PBEsol on r2SCAN+rVV10 geometries gives an unsupported (-111) nanosheet comprising 6 cationic layers of m-ZrO2 (P21/c) (unpassivated, 1 Hf on Zr sites per 44 Å² surface cell, dopants in the central layers) (remark: not checked against measurements) a solution energy (taking up monoclinic HfO2 and giving off monoclinic ZrO2) of 0.008 eV per Hf and a magnitude of the change on doping in the vacuum-level step of 0.02 eV.